{"compound": "PdVB5P6O26", "space_group": "P2", "system": "temperature: 300", "method": "r2SCAN", "lattice thermal conductivity along c at 300 K by the Boltzmann equation in r2SCAN [W/(m K)]": 14.65}